Computed values

With r2SCAN, we obtain for Mg17Ni8Ga9O17 (space group P4/mmm) an E_form of -2.1 eV atom⁻¹.
With r2SCAN, we obtain for MgWN2 (space group P21/m) an E_form of -0.8 eV atom⁻¹.
Calculations on orthorhombic strontium scandium oxide (Sr2Sc2O5) (space group Immm) with r2SCAN yield an E_form of -3.4 eV atom⁻¹.
With r²SCAN+rVV10, we obtain for Zn3Sb2P4 (space group P21/c) an E_form of -0.2 eV atom⁻¹.
Calculations on orthorhombic lanthanum gold indium oxide (LaAu2InO4) (space group Pbcn) with r2SCAN yield an E_form of -1.7 eV atom⁻¹.
With r2SCAN, we obtain for orthorhombic silver scandium ruthenium oxide (Ag2ScRuO5) (space group Pnma) an E_form of -1.4 eV atom⁻¹.
In experiments on P4S10 (P-1), the formation enthalpy is -309.2 kJ/mol (298 K). With r²SCAN+D4, we obtain for monoclinic P4S10 (space group Cc) an E_form of -0.2 eV atom⁻¹.
Calculations on Cs2BeCl4 (space group Pnma) with r²SCAN0 yield an E_form of -2.1 eV atom⁻¹.